Computed values

| Formula | System | Functional | Remark | Result |
|---|---|---|---|---|
| baddeleyite-type hafnium oxide | Mo interstitial defect (Mo_i), net spin 1 μB at charge +3 and 2 μB at charge +2, in a metastable form at charge +3 | DFT-r2SCAN | such values missed their lab check | relaxation energy (charge +3, from the geometry of charge +2) 0.89 eV; Huang Rhys factor (charge +3, from the geometry of charge +2) 19; effective phonon energy (charge +3, along the +3/+2 configuration coordinate) 38 meV; relaxation energy (charge +2, from the geometry of charge +3) 0.89 eV; Huang Rhys factor (charge +2, from the geometry of charge +3) 20; effective phonon energy (charge +2, along the +3/+2 configuration coordinate) 37 meV |
| β-silicon nitride | Ir interstitial defect (Ir_i), net spin 0 μB at charge -1 and 1 μB at charge -2 | DFT-r2SCAN | one charge is never the lowest (negative U); from an extrapolated curve; such values missed their lab check | relaxation energy (charge -2, from the geometry of charge -1) 1.62 eV; Huang Rhys factor (charge -2, from the geometry of charge -1) 74 |